1. Si(001)-2x1 with a chemisorbed H layer, band of the bend of GeH bonded to B, Ge and two Si (2 modes per cell) at the reacting site after the step BH3(g) + H* → BH2* + H2(g) (at a surface Ge atom next to Ge), cell area 2.4 nm²: rev-vdW-DF2 (remark: the product may have lower forms) intensity-weighted mean harmonic frequency 524 1/cm